compound	case	theory	remark	result
HexSH adsorbed on amorphous Al2O3 with 7.2 OH per nm²	coverage 0.45 per nm², intact	ωB97M-V//r2SCAN+rVV10	not checked against measurements; one small patch, and a learned potential made the glass; the surface is metastable, as it has a lower form	electronic adsorption energy ΔE_ads, exothermic negative -1.13 eV
bare Ru(0001)	C atom (in C5H16NSi2; bonded to 3 H and Si; one of 5 alike) of reacted SiMe3(NHSiMe3) (split into C5H16NSi2 (on Ru) and CH3 (on Ru)), coverage 0.99 per nm²	RPBE ΔSCF on r2SCAN+rVV10 geometries	not checked against measurements; other products may be lower	core-level C 1s binding-energy shift (relative to C bonded to 3 H and Si in gaseous SiMe3(NHSiMe3), after adding the adsorbate-free surface's work function) -0.61 eV